- β-Ga2O3 in C2/m, point defect Ca_Ga, on the Ga site with 6 O neighbours at a mean 2.00 Å, net spin 1 μB at charge 0 and 0 μB at charge -1: DD-r2SCAN (remark: the carrier changes its orbital on the way; the host also self-traps holes; from an extrapolated curve; such barriers missed their lab check, and real ones can be far lower) classical hole-capture energy barrier from the crossing of the configuration-coordinate curves, initial charge -1 0.02 eV
- low quartz (SiO2), nearest-neighbor V_O–C_Si pair, net spin 1 μB at charge -1 and 0 μB at charge -2: r2SCAN meta-GGA (remark: it has rearranged away from the named sites; one charge would lose its carrier to a band; such barriers missed their lab check, and real ones can be far lower) classical e⁻ capture barrier (CCD curve crossing, q_initial = -1) 0.37 eV, Marcus barrier for electron capture in charge state -1 0.35 eV
- 4H-SiC, nearest-neighbor V_C–S_C pair, on the hexagonal site of C and the quasi-cubic site of C, net spin 0 μB at charge +2 and 1 μB at charge +1: HSE06 hybrid DFT (remark: from an extrapolated curve; such barriers missed their lab check, and real ones can be far lower) classical e⁻ capture barrier (CCD curve crossing, q_initial = +2) 0.36 eV
- monoclinic ZrO2 in P21/c, point defect Ir_Zr, net spin 1 μB at charge -4 and 0 μB at charge -5: HISS (remark: it has rearranged away from the named sites; one charge is never the lowest (negative U); such barriers missed their lab check, and real ones can be far lower) classical e⁻ capture barrier (CCD curve crossing, q_initial = -4) 0.00 eV, Marcus barrier for electron capture in charge state -4 0.01 eV
- monoclinic HfO2, nearest-neighbor Nb_Hf–In_Hf pair, net spin 0 μB at charge 0 and 1 μB at charge -1: HISS (remark: such barriers missed their lab check, and real ones can be far lower) classical e⁻ capture barrier (CCD curve crossing, q_initial = 0) 0.34 eV, Marcus barrier for electron capture in charge state 0 0.34 eV
- rutile (TiO2), point defect Pd_Ti, net spin 1 μB at charge +1 and 0 μB at charge 0: DD-r2SCAN (remark: the same atoms are lower as another defect; depends on the cell's size; such barriers missed their lab check, and real ones can be far lower) classical e⁻ capture barrier (CCD curve crossing, q_initial = +1) 1.55 eV
- hafnium zirconium oxide (HfZrO4) in Pc, nearest-neighbor V_O–Ga_Hf pair, on the O site with 2 Hf + 1 Zr neighbours at a mean 2.11 Å, net spin 0 μB at charge +1 and 1 μB at charge 0, in a metastable form at charge +1: DD-r2SCAN (remark: one charge is never the lowest (negative U); such barriers missed their lab check, and real ones can be far lower) classical e⁻ capture barrier (CCD curve crossing, q_initial = +1) 0.17 eV, Marcus barrier for electron capture in charge state +1 0.05 eV
- diamond cubic Si, nearest-neighbor In_Si–In_Si pair, net spin 0 μB at charge 0 and 1 μB at charge -1: r2SCAN meta-GGA (remark: from an extrapolated curve; such barriers missed their lab check, and real ones can be far lower) classical e⁻ capture barrier (CCD curve crossing, q_initial = 0) 0.00 eV
- bixbyite In2O3 in Ia-3, N on O's site next to a vacancy of O, net spin 1 μB at charge +2 and 0 μB at charge +1, in a metastable form at charge +1: DD-r2SCAN (remark: one charge is never the lowest (negative U); such barriers missed their lab check, and real ones can be far lower) classical e⁻ capture barrier (CCD curve crossing, q_initial = +2) 0.13 eV, Marcus barrier for electron capture in charge state +2 0.09 eV
- wurtzite GaN, nearest-neighbor Mg_Ga–Cd_Ga pair, net spin 2 μB at charge 0 and 1 μB at charge -1: HSE06 hybrid DFT (remark: from an extrapolated curve; such barriers missed their lab check, and real ones can be far lower) classical hole-capture energy barrier from the crossing of the configuration-coordinate curves, initial charge -1 0.01 eV, nonradiative hole capture barrier in the Marcus approximation, charge state -1 before capture 0.00 eV
- InGaZnO4 in P2/m, W on In's site next to a vacancy of Ga, with its cations ordered, on the In site with 6 O neighbours at a mean 2.19 Å, net spin 1 μB at charge +1 and 0 μB at charge 0, in a metastable form at charge +1: DD-r2SCAN (remark: the same atoms are lower as another defect; such barriers missed their lab check, and real ones can be far lower) classical e⁻ capture barrier (CCD curve crossing, q_initial = +1) 0.26 eV, Marcus barrier for electron capture in charge state +1 0.39 eV, nonradiative hole capture barrier in the Marcus approximation, charge state 0 before capture 0.03 eV
- alpha-Al2O3 in R-3c, point defect Pt_Al, net spin 1 μB at charge 0 and 2 μB at charge -1: r2SCAN meta-GGA (remark: from an extrapolated curve; such barriers missed their lab check, and real ones can be far lower) classical hole-capture energy barrier from the crossing of the configuration-coordinate curves, initial charge -1 1.25 eV